breaking of the Si-N bond by F⁻(aq) in silicon nitride modeled as the cluster Si(NH₂)₃-NH₂, associative attack at 1 molar etchant, with 3 more water molecules included explicitly by DLPNO-CCSD(T)/CBS//B3LYP-D4 plus ωB97M-V/SMD solvation (remark: this method missed its lab check) -> Gibbs energy of the product complex relative to the separated reactants (25 °C) 2.2 kJ/mol
second intermediate in the aqueous cleavage of the Si-O bond of SiF3-OAs(OH)2 (a cluster model of arsenic-doped oxide) by HF, 3 further explicit waters, etchant at 1 mol/L, associative path; at this point: adduct by ωB97M-V/SMD//B3LYP-D4 -> Si-O Wiberg bond order (bond to the leaving group) 0.53, intrinsic atomic orbital charge on the central Si 1.98 e, intrinsic atomic orbital charge on the leaving O -0.90 e
bare a-InGaZnO₄, surface In atom (bonded to 4 O; 1.1 Å below the surface's top heavy atom) by PBEsol ΔSCF on r2SCAN+rVV10 geometries (remark: its lab check passed, but had no case like this; one small patch, and a learned potential made the glass; its calibration, in a metal, may not carry over) -> core-level In 3d5/2 binding energy (from the vacuum level, calibrated to one measured line) 450.14 eV
α-PbO₂-type TiO₂ with 2 Dy substituted for Ti and 1 O vacancy per 12 formula units, stress-free P1 structure, lowest-energy arrangement identified by r2SCAN+rVV10 (remark: not checked against measurements; the α-PbO2-type cell is partly reconstructed; the α-PbO2-type cell's phonons weren't tested) -> mean bond length of Ti 1.919 Å, effective coordination number of Ti 5.1, mean bond length of Dy 2.264 Å, effective coordination number of Dy 6.3
amorphous Si₃N₄, surface groups: 4.3 NH₂/nm² + 4.3 NH/nm², reaction N-[C4H8O]* + HfCp2Me2 → N-Hf(C5H5)2Me* + [C4H8O]Me* (HfCp2Me2 = bis(cyclopentadienyl)dimethylhafnium) at a full inhibitor layer of butanal (bound by butanal → C4H8O*; 0.9 per nm²), 1.16 nm² surface unit cell, gas-phase pressure of 10 Pa by transition-state theory on HSE06-D3(BJ)//r2SCAN+rVV10 (remark: not checked against measurements; a structure isn't fully relaxed; from a constrained structure, not a true saddle; its edge-sharing tetrahedra may be unusually reactive; one patch of a glass that a learned potential made; the slab has a lower form; with estimated vibrations) -> log10 of the rate constant of the reaction from the adsorbed state in s⁻¹ (250 °C) -34.3
3C-silicon carbide, Sc_C center, charge state +1, off-site Sc (interstitial–vacancy-like), free-carrier scattering neglected, defect concentration 1×10²⁰ cm⁻³ by HSE06 (partly with r2SCAN force constants) + T-matrix and Boltzmann transport (remark: the same calculation in r2SCAN missed its lab check on dopants that give free carriers; from a small supercell, whose images affect the defect strongly) -> mean phonon-defect scattering rate from the mass change alone (2 THz) 0.097 ns⁻¹, mean phonon-defect scattering rate from the mass change alone (3 THz) 0.57 ns⁻¹, mean phonon-defect scattering rate from the mass change alone (4 THz) 2.3 ns⁻¹, mean phonon-defect scattering rate from the mass change alone (6 THz) 24 ns⁻¹, mean phonon-defect scattering rate from the mass change alone (8 THz) 87 ns⁻¹, mean phonon-defect scattering rate from the mass change alone (12 THz) 34 ns⁻¹
clean W(110) surface, reaction MoF6 → MoF5* + F* at a full inhibitor layer of trimethoxy(propyl)silane (bound by Si(nPr)(OMe)3 → SiC5H13O2* + CH2O* + ½ H2; 2.0 per nm²), 1.48 nm² supercell by rev-vdW-DF2//r2SCAN+rVV10 (remark: not checked against measurements; from a constrained structure, not a true saddle; the inhibitors move aside, over an unknown barrier) -> transition-state energy (relative to the separated reactants) -2.00 eV, shift of the transition-state energy by the inhibitor (inhibited less uninhibited surface, each at its best site) 0.61 eV
nickel disilicide [Fm3̄m, No. 225], freestanding 0.62-nm-thick (111)-oriented thin film, slab of 6 atomic layers cleaved to leave Si 0.78 Å above the underlying Ni plane on each face, upper face carrying an ordered array of 8 F adatoms per nm² by r2SCAN -> density of states at the Fermi level (per atom of the conductor) 0.441 states/(eV atom)
electron-induced fragmentation of gas-phase NiI into I⁺, a neutral nickel atom and 2 outgoing electrons by CCSD(T)//ωB97X-D3(BJ) (remark: not checked against measurements; includes a large, rough spin-orbit shift) -> thermochemical threshold energy at 0 K 13.13 eV
In-Ga-Zn oxide (amorphous, 3:1:2 metal atomic ratio), random atom, non-defective by r2SCAN ΔSCF (remark: not checked against measurements; a learned potential made the glass) -> core-level Ga 2p binding-energy shift (relative to its element's mean in the defect-free film, mean over 14 sites) -0.03 eV, core-level Ga 2p binding-energy shift (relative to its element's mean in the defect-free film, lowest of 14 sites) -0.30 eV, core-level Ga 2p binding-energy shift (relative to its element's mean in the defect-free film, highest of 14 sites) 0.29 eV, scatter (1σ) of the core-level Ga 2p binding-energy shift (over 14 sites) 0.17 eV, core-level Ga 2p binding-energy shift (relative to its element's mean in the defect-free film, mean over the 9 sites where it's bonded to 4 O) 0.02 eV, core-level Ga 2p binding-energy shift (relative to its element's mean in the defect-free film, mean over the 5 sites where it's bonded to 5 O) -0.11 eV
gaseous SeI2, name: selenium diiodide by ωB97M-V//ωB97X-D3(BJ) (remark: not checked against measurements; spin-contaminated; probably a little low, as the bonds to iodine come out too short) -> anion vertical detachment energy 3.41 eV
the Σ33 (225)[1-10] symmetric tilt grain boundary in fcc Cu by LAK + Landauer transport (remark: the same calculation in r2SCAN missed its lab check; may include another fault beside the boundary; a lower structure may exist; may depend on the cell's size; the boundary changed form in its last relaxation) -> specific resistance 0.105 fΩ m², mean electron reflection probability 10.6 %, Landauer conductance per area 1.010 ×10¹⁵ S/m²
aqueous [CoCl4(OH)]²⁻, trigonal bipyramidal, quintet by B3LYP-D4/C-PCM with 12 explicit outer waters -> mean bond length from Co to Cl 2.369 Å, mean bond length from Co to hydroxide 1.864 Å, number of hydrogen bonds donated to the outer waters 0.00, number of hydrogen bonds accepted from the outer waters 7
B in place of one Si atom in the top plane of the Ru/Si-terminated CsCl-type RuSi(110) surface by RPBE on rescaled rev-vdW-DF2 geometries (remark: the same calculation in rev-vdW-DF2 missed its lab check on pure metals) -> substitution energy (B taken from gaseous BH3 minus 3/2 H2, Si returned to solid Si) 1.26 eV, segregation energy (from the like site 4.2 Å deep, negative if this site is favored) 0.46 eV
polar orthorhombic ZrO₂ (space group 29) with a cation-site Ce fraction of 6.25%, film constrained in plane to the (001) net of the polar phase, biaxially strained by +1%, own lowest-energy orientation, alloy modeled by one Zr₃₀Ce₂O₆₄ SQS by PBEsol (remark: not checked against measurements) -> energy relative to the polar Pca21 film -3.9 meV per formula unit
In-Ga-Zn oxide (amorphous, 10:1:1 metal atomic ratio), O atom (neighbours Ga at 1.90 Å (which has 4 O), In at 2.10 Å (5 O), In at 2.22 Å (5 O), In at 2.32 Å (6 O); 2.71 Å from the defect) at an O vacancy holding one H (charge +1; as H on metal; the missing O was bonded to 3 In; nearest metals In at 2.1 Å, In at 2.3 Å, In at 2.4 Å, In at 2.9 Å and Zn at 3.2 Å) by r2SCAN (remark: such values missed their lab check; a learned potential made the glass) -> quadrupole coupling C_Q of ¹⁷O 3.43 MHz, field-gradient asymmetry η 0.11
the reaction CCHCHCHCH(C)O* → CHCHCHC* + CCHO* on Ru(10-11) by optB88-vdW//rev-vdW-DF2 (remark: not checked against measurements) -> reaction energy (each species adsorbed separately) -0.88 eV
the gas-phase dissociative electron attachment e⁻ + NClBr → NCl⁻ + Br by ωB97M-V//ωB97X-D3(BJ) (remark: not checked against measurements) -> thermochemical threshold energy at 0 K 0.68 eV
wurtzite gallium nitride [P6₃mc, No. 186], K_Ga center, total spin moment of 0 μB in the +2 charge state and 1 μB in the +1 charge state by HISS (remark: the spin is unsure; may be a broken-symmetry spin state; such values missed their lab check) -> vertical emission energy if radiative (electron capture at charge +2) 2.57 eV, vertical photoionization energy (hole release from charge +2) 1.49 eV
polar orthorhombic (Pca21) Hf0.5Zr0.5O2 with Gd on 12.5% of the cation sites, Ti on 6.25% of the cation sites and compensating vacancies on 3.12% of the O sites, stress-free, one quasi-random Hf13Zr13Gd4Ti2O62 cell, single domain, axis 1 the long one and 3 along the polarization as counted from fluorite by PBEsol (remark: not checked against measurements; the polar phase is strongly distorted) -> elastic constant C11 337 GPa, elastic constant C22 371 GPa, elastic constant C33 368 GPa, elastic constant C23 127 GPa, elastic constant C13 110 GPa, elastic constant C12 139 GPa
vacant O site in amorphous In–Ga oxide (In:Ga = 1:2), realization no. 6 of the 180-atom cell by r2SCAN (remark: a learned potential made the glass; not checked against measurements) -> mean energy over all O sites, relative to the most stable form found (charge +2, each only locally relaxed) 1.64 eV, standard deviation of the energy over all O sites (charge +2, each only locally relaxed) 0.74 eV
diamond cubic silicon [Fd3̄m, No. 227], Y_Si center, defect charge -1, Y in a relaxed off-site position, scattering by free carriers excluded, 1e20 defects per cm³ by HSE06 (partly with r2SCAN force constants) + T-matrix and Boltzmann transport (remark: the same calculation in r2SCAN missed its lab check on dopants that give free carriers; from a small supercell, whose images affect the defect strongly; rough, as an atom is too loosely held to be harmonic) -> lattice thermal conductivity at 300 K (free paths limited by boundaries to 20 nm) 11.1 W/(m K), lattice thermal conductivity at 300 K (free paths limited by boundaries to 100 nm) 18.5 W/(m K), lattice thermal conductivity at 300 K (free paths limited by boundaries to 1000 nm) 25.6 W/(m K)
amorphous In-Ga-Zn oxide (In:Ga:Zn = 5:1:3), O atom (neighbours Ga at 1.83 Å (which has 4 O), Zn at 1.96 Å (4 O), In at 2.19 Å (6 O), In at 2.40 Å (6 O)), defect-free, quenched sample 1, 1 eV broadening, energy scale calibrated to ZnO's measured peak by r2SCAN with half a core hole (remark: not checked against measurements; a learned potential made the glass) -> peak cross-section of the O K-edge absorption (1st of 3 peaks) 1.10 Mb, peak cross-section of the O K-edge absorption (2nd of 3 peaks) 1.02 Mb, peak cross-section of the O K-edge absorption (3rd of 3 peaks) 0.90 Mb
gas-phase reaction Ta((CH3)3CN)(N(CH3)2)3 → Ta((CH3)3CN)(CH3NCH2)(N(CH3)2) + HN(CH3)2 by PBE0-D3(BJ) -> magnitude of the transition state's imaginary frequency 1445 cm-1, C-H distance in the transition state (breaking bond) 1.506 Å, Ta-N distance in the transition state (breaking bond) 2.16 Å, N-H distance in the transition state (forming bond) 1.306 Å